First-principles data

Task: estimate the r²SCAN result for NbCo4Ti5 [P4/mmm, No. 123] (6 GPa).
Answer: D(E) averaged from about 0.2 eV below to about 0.2 eV above E_F 0.673 states/eV per atom, spin polarization near E_F 34.41 % and highest spin moment of any atom 1.308 μ_B